With r²SCAN + T-matrix and Boltzmann transport, we obtain for Y_B in c-boron arsenide (RTA at 300 K, 1×10²⁰ cm⁻³ defects in the +2 charge state, Y displaced from the lattice site on relaxation, without phonon–carrier scattering) (remark: this method missed its lab check on dopants that give free carriers; rough, as its electronic state depends on the k-points; sensitive to a small gap between the defect's levels) a frequency below which phonons carry 50% of the heat of 1.6 THz and a phonon MFP Λ at κ_cum/κL = 50% of 350 nm.
Calculations on an O atom (bonded to 3 Ga at 1.84 to 1.94 Å) (the 3rd highest in coupling of 3 such) in Ga2O3 (amorphous) (pristine structure from quench run 7) with r²SCAN (remark: such values missed their lab check; a learned potential made the glass) yield a ¹⁷O quadrupole coupling C_Q (eQV_zz/h) of 4.45 MHz and an electric-field-gradient (EFG) asymmetry η of 0.52.
Calculations on the reaction Zr* + 4 F* + N2H4(g) → Zr vacancy + ZrF4(N2H4)(g) at a top Zr atom (originally bonded to 6 F; already out on the surface, 6.4 Å from its lattice site) on fluorinated m-ZrO2(-111), F areal density 18.0 × 10¹⁴ cm⁻² (with surface reconstruction, 1.33 nm² surface cell) with r²SCAN+rVV10 (remark: not checked against measurements; the surface has many rebuilt forms, and lower ones may exist; the surface is metastable, as it has a lower form) yield an overall reaction energy per removed atom of 1.42 eV.
With HSE06, we obtain for Ag adatom on freestanding monolayer 1T-HfS2 (remark: such sites, shapes and spins missed their lab check) a N_↑ − N_↓ (q = +1) of 0.0 μ_B, a nearest-neighbor Ag–S distance in charge state +1 of 2.62 angstrom, an Ag atom height h relative to the outer atomic plane of the sheet at charge +1 of 1.57 angstrom and a QB(Ag) at q = +1 of 0.58 e.
Calculations on the second transition state in the aqueous cleavage of the Si-O bond of Si(CH3)F2-OSiH3 (a cluster model of a low-k organosilicate) by acid hydrolysis with H3O⁺ (3 further explicit waters, etchant at 1 mol/L, associative path; at this point: H transfer) with B3LYP-D4/C-PCM yield a d(Si–O) for the bond to the leaving group of 1.830 angstrom and an abs(ν_imag) of 372 cm^-1.
Calculations on the reaction O-H* + O-B(OiPr)2* → (O)2B(OiPr)* + iPrOH (later ligand exchange; following O-H* + B(OiPr)3 → O-B(OiPr)2* + iPrOH; the grafted B is bonded to one O of the surface) on amorphous SiO2 with 4.1 OH per nm² (1.45 nm² cell) with r²SCAN+rVV10 (remark: one patch of a glass that a learned potential made) yield a saddle-point distance R(H···O) of the bond formed in the reaction of 1.17 angstrom, a saddle-point distance R(B···O) of the bond formed in the reaction of 1.65 angstrom, a saddle-point distance R(O···H) of the bond broken in the reaction of 1.25 angstrom, a saddle-point distance R(B···O) of the bond broken in the reaction of 1.52 angstrom and a lower bound for the imaginary frequency ν‡ at the saddle point of 829 cm^-1.
Calculations on the band of the O-H stretch of weakly hydrogen-bonded OH bonded to two Al (one mode per cell) at the reacting site before the step O-MoCl4* + H2O → O-MoCl3(OH)* + HCl (earlier: MoCl5 binds at O-H and loses Cl as HCl) on OH-terminated α-Al2O3(0001) with 15.3 bridging OH nm⁻² (1.4 nm² surface cell) with r²SCAN+rVV10 (remark: such values missed their lab check in r2SCAN+rVV10; rough for a hydrogen-bonded group) yield an anharmonic vibrational frequency in the Morse approximation of 3519 cm^-1.
With r²SCAN, we obtain for (0001) cleavage through a layer of substitutional W on Ru sites in ruthenium (space group P63/mmc) (W coverage 3.95 atoms nm⁻² or 1 per 4 primitive 1×1 cells, no net cell charge, cleavage through a 2.13 Å interlayer gap, W on the relaxed free surface after separation) a workfunction (of the face with W) of 5.04 eV.
With HSE06 on r²SCAN geometries, we obtain for an O atom (of a hydroxyl; neighbours In at 2.06 Å (which has 6 O), In at 2.12 Å (6 O); H at 0.999 Å; 1.0 Å from the defect) at interstitial H (charge -1; as a hydroxyl; nearest metals Zn at 2.6 Å, In at 2.6 Å, In at 2.9 Å, In at 2.9 Å and In at 3.0 Å) in amorphous In-Ga-Zn oxide (In:Ga:Zn = 2:1:2) (remark: such values missed their lab check; a learned potential made the glass; it may ionize in a larger cell; metals trap two of the electrons, and in HSE06 such forms are almost never as stable as charge +1; the sign means little, as η is near 1) a ¹⁷O quadrupole coupling C_Q (eQV_zz/h) of 5.64 MHz and an electric-field-gradient (EFG) asymmetry η of 0.81.
With r²SCAN+rVV10, we obtain for the reaction OH* + H2O2 → OOH* + H2O (surface group's replacement) on wurtzite-phase ZnO(0001) ALD starting surface with 5.6 bridging hydroxyls (OH) per nm² (1.08 nm² supercell) (remark: the polar slab has an unscreened field) a zero-point energy correction to the adsorption energy before reaction of 0.01 eV.
Calculations on the H_i-V_Cd complex in cadmium telluride (charge state +1, Cs symmetry) with RPBE at r²SCAN's lattice yield a d(H–Te) at the defect (64-atom host supercell, 1 k-point) of 1.681 angstrom.
With DD-r²SCAN, we obtain for the H_i-V_C complex in cubic diamond (carbon) (total spin moment of 1 μB in the 0 charge state and 2 μB in the -1 charge state) (remark: may be a broken-symmetry spin state) an acceptor level (0/-) above Ev of 2.59 eV and an acceptor level (0/-) below Ec of 2.99 eV.